First-principles data

crystal; space group; case; theory; ionization potential [eV]
SrAuBi; P6_3mc, hexagonal; (11-20) slab, film 9.6 angstroms in thickness; r²SCAN; 3.44